Calculated properties

Formula  Space group  Theory  Result
Mn4 Sb1 Se8  R-3m  r²SCAN  Mn 3d orbital occupancy per atom 5.3; manganese 3d band centre (filled states only, Fermi level at zero) -3.67 eV; Sb 5s orbital occupancy per atom 1.9; antimony 5s band centre (filled states only, Fermi level at zero) -9.09 eV; Sb 5p orbital occupancy per atom 2.4; Se 4p orbital occupancy per atom 4.6
Br8 Ca1 Mn1 Sn2  P2/m  r2SCAN+U+rVV10  me* 1.10 mₑ